Simulation summary

At the RPBE//r2SCAN+rVV10 level, the reaction O-CrO2Cl* + H2O → O-CrO2(OH)* + HCl (co-reactant's ligand exchange; following O-H* + CrO2Cl2 → O-CrO2Cl* + HCl; the grafted Cr is bonded to one O of the surface) on OH-terminated α-cristobalite SiO2(101), 4.9 single SiOH/nm² (1.63 nm² cell) (remark: not checked against measurements) shows an E_ads before reaction (negative = bound) of -0.34 eV, a reaction energy ΔE, separated reactants → separated products of 0.33 eV, a reaction energy from separated reactants to separated products, best site found of 0.24 eV, a reaction energy from separated reactants to adsorbed products, before desorption of 0.28 eV and an energy required to desorb the gaseous product of 0.06 eV. According to RPBE//r2SCAN+rVV10, the etch step (*Ge)(*Si)(*SiCl)SiCl + Cl2(g) → (*Si)(*SiCl)SiCl2 + *GeCl (Cl2 breaking the Si-Ge back bond; Ge in place of one of the site's Si neighbours) on silicon (100) surface in the 2×1 reconstruction with one chlorine atom at each end of every dimer (1.18 nm² cell) (remark: not checked against measurements) has an adsorption energy E_ads before reaction (negative = exothermic) of 0.11 eV and a reaction energy from separated reactants to product of 0.12 eV. According to r2SCAN+rVV10, the etch step (*N)Si(OH)3 + H2O(g) → *NH + Si(OH)4(g) (H2O breaking the last Si-N back bond, with a neighbouring group of the surface as the proton's relay; once the site has reacted with 2 H2O) on Si3N4 (amorphous, surface NH2: 4.3 nm⁻², surface NH: 4.3 nm⁻²) (at the Si that starts bonded to O at 1.63, O at 1.64, O at 1.64 and N at 1.71 Å, whose 1.71 Å bond breaks, 1.16 nm² cell) (remark: not checked against measurements; one patch of a glass that a learned potential made; one site of one small amorphous model; the surface is metastable, as it has a lower form) has an adsorption energy E_ads before reaction (negative = exothermic) of -0.69 eV and a ΔE_rxn (separated reactants → separated products, best site found) of 0.51 eV. According to HSE06-D3(BJ)//r2SCAN+rVV10, the etch step *TiF3 + HF(g) → *TiF3-F + H (on 1 OH) (HF splitting its H-F bond; once the site has reacted with 3 HF) on bare TiO2 anatase (001) (1.28 nm² cell) (remark: not checked against measurements; the surface is metastable, as it has a lower form) has an E_ads before reaction (negative = bound) of -0.62 eV and a reaction energy from the separated reactants to the product of -0.60 eV. At the RPBE//r2SCAN+rVV10 level, the reaction In(CH3)3(g) → In(CH3)2* + CH3* (dissociative adsorption; In(CH3)2 goes to the As atom and CH3 to the In atom) at two bonded surface atoms (bare In and bare As) on clean InAs(110) (1.57 nm² cell) (remark: not checked against measurements) shows an E_ads before reaction (negative = bound) of 0.01 eV and a reaction energy relative to the separated reactants of -0.17 eV. According to HSE06-D3(BJ)//r2SCAN+rVV10, the etch step *AlF2 + HF(g) → *AlF2-F + H (on 1 O), where F is shared with Al (HF splitting its H-F bond; once the site has reacted with 2 HF) on bare α-Al2O3(1-102) (1.22 nm² cell) (remark: not checked against measurements) has an adsorption energy E_ads before reaction (negative = exothermic) of -0.83 eV, a reaction energy from separated reactants to product of -1.93 eV and an energy change for the same dissociation from isolated reactants to the lowest-energy product found, in any bonding arrangement of -2.12 eV. According to ωB97M-V//r2SCAN+rVV10 with a CCSD(T) cluster correction, the reaction Ge-H* + SiCl4 → Ge-Cl* + SiHCl3 (ligand's swap with surface hydrogen) on Ge(100)-(2×1), with one H on each dimer atom (1.28 nm² cell) (remark: not checked against measurements) has an E_ads before reaction (negative = bound) of -0.43 eV, a reaction energy ΔE, separated reactants → separated products of 0.10 eV, a reaction energy from separated reactants to adsorbed products, before desorption of -0.27 eV and an energy required to desorb the gaseous product of 0.37 eV. At the rev-vdW-DF2//r2SCAN+rVV10 level, the reaction H2O(g) → OH* + H* (dissociative adsorption; OH goes to the In atom and H to the N atom) at two top atoms that face each other across a trough (bare In and bare N) on InN(10-10) surface without adsorbates (1.61 nm² cell) (remark: not checked against measurements) shows an E_ads before reaction (negative = bound) of -0.72 eV and a reaction energy relative to the separated reactants of -1.86 eV. At the RPBE//r2SCAN+rVV10 level, the reaction NH3 → NH2* + H* (dissociative adsorption) on bare W(110) facet (1.13 nm² cell) (remark: not checked against measurements) shows an E_ads before reaction (negative = bound) of -0.75 eV and a reaction energy relative to the separated reactants of -1.43 eV. According to r2SCAN+rVV10, the etch step CCl4(g) → CCl3 (on 1 Sr) + Cl (on 2 Sr), where the CCl3 is held only through its Cl, with no bond from its C to the surface (CCl4 breaking its C-Cl bond) on clean tetragonal SrTiO3(001) with SrO as the outermost layer (1.21 nm² cell) (remark: not checked against measurements) has an E_ads before reaction (negative = bound) of -0.74 eV and an energy of the lowest-lying product found for the same dissociation relative to the separated reactants (connectivity may differ from that written) of -0.07 eV. According to rev-vdW-DF2//r2SCAN+rVV10, the reaction BCl3 → BCl2* + Cl* (dissociative adsorption) on bare monoclinic HfO2(-111) (1.31 nm² cell) (remark: not checked against measurements) has an adsorption energy E_ads of the reactant (negative = exothermic) of -2.63 eV, a reaction energy relative to the separated reactants of -2.54 eV and an E_product − E_separated reactants at the lowest-energy site found of -2.59 eV. At the HSE06-D3(BJ)//r2SCAN+rVV10 level, the reaction InMe3 → InMe2* + Me* (dissociative adsorption) on bare wurtzite ZnO(10-10) (1.34 nm² cell) (remark: not checked against measurements) shows an E_ads before reaction (negative = bound) of -1.94 eV and a reaction energy relative to the separated reactants of -1.94 eV. According to HSE06-D3(BJ)//r2SCAN+rVV10, the etch step *Al + *NH2 + HCl(g) → *Al-Cl + NH3(g) (HCl turning NH2 into NH3; once the site has reacted with 1 HCl) on AlN(10-10), with one F on each top Al and one H on each top N (0.93 nm² cell) (remark: not checked against measurements) has an adsorption energy E_ads before reaction (negative = exothermic) of -0.39 eV. At the r2SCAN+rVV10 level, the reaction MoF6 → MoF5* + F* (dissociative adsorption) on bare Cu(111) (0.88 nm² cell) (remark: not checked against measurements) shows an E_ads before reaction (negative = bound) of -1.55 eV. At the r2SCAN+rVV10 level, the ligand transfer F* + B(CH3)3 → CH3* + BF(CH3)2, which hands CH3 to a top Zr atom (originally bonded to 5 F and 3 O) on fluorinated (-111)-oriented slab of monoclinic ZrO2 with 18.0 × 10¹⁴ fluorine atoms per cm² (1.33 nm² cell) (remark: not checked against measurements; the starting site has a lower form; the surface is metastable, as it has a lower form) shows an E_ads before reaction (negative = bound) of -0.40 eV, an overall reaction energy, separated reactants to separated products of 0.72 eV, a reaction energy from the separated reactants to the adsorbed products, before desorption of 0.52 eV and an E_des(product) of 0.20 eV. At the rev-vdW-DF2//r2SCAN+rVV10 level, the ligand transfer F* + Hhfac → hfac* + HF, which hands hfac to a top Ca atom (originally bonded to 7 F) on CaF2(111) (1.52 nm² cell) (remark: not checked against measurements) shows an E_ads before reaction (negative = bound) of -0.66 eV and an overall reaction energy, separated reactants to separated products of 0.29 eV. At the r2SCAN+rVV10 level, the etch step (*Si)2SiCl2 + HCl(g) → (*Si)SiCl3 + *SiH (HCl breaking the Si-Si back bond; once the site has reacted with 1 Cl2) on Si0.5Ge0.5(100)(2×1) with two Cl per dimer (one on each atom) (at the Si that starts bonded to Cl at 2.04, Cl at 2.06, Si at 2.33 and Si at 2.33 Å, whose 2.33 Å bond breaks, 1.22 nm² cell) (remark: not checked against measurements; includes the strain of a crowded layer; one random arrangement of the alloy) shows an adsorption energy E_ads before reaction (negative = exothermic) of -0.18 eV, a reaction energy from separated reactants to product of -0.81 eV and an energy change on forming the product from the separated reactants at the most favourable site identified of -1.10 eV. At the HSE06-D3(BJ)//r2SCAN+rVV10 level, the reaction O-InCl2* + H2O → O-InCl(OH)* + HCl (co-reactant's ligand exchange; following O-H* + InCl3 → O-InCl2* + HCl; the grafted In is bonded to one O and two OH of the surface) on hydroxylated beta-Ga2O3 (010) surface with 5.8 terminal and 5.8 bridging OH groups per square nanometre (1.37 nm² cell) (remark: not checked against measurements) shows an E_ads before reaction (negative = bound) of -0.78 eV, a reaction energy ΔE, separated reactants → separated products of 0.52 eV, a reaction energy from separated reactants to adsorbed products, before desorption of 0.17 eV and an energy required to desorb the gaseous product of 0.35 eV. According to rev-vdW-DF2//r2SCAN+rVV10, the ligand transfer F* + SiCl4 → Cl* + SiFCl3, which hands Cl to a top Al atom (originally bonded to 5 F) on α-AlF3(11-20) (1.39 nm² cell) (remark: not checked against measurements) has an E_ads before reaction (negative = bound) of -0.56 eV, an overall reaction energy, separated reactants to separated products of -0.20 eV, a reaction energy from the separated reactants to the adsorbed products, before desorption of -0.56 eV and an E_des(product) of 0.36 eV. At the rev-vdW-DF2//r2SCAN+rVV10 level, the ligand transfer F* + Ga(CH3)3 → CH3* + GaF(CH3)2, which hands CH3 to a top Mg atom (originally bonded to 5 F) on MgF2(110) (1.58 nm² cell) (remark: not checked against measurements) shows an E_ads before reaction (negative = bound) of -0.76 eV.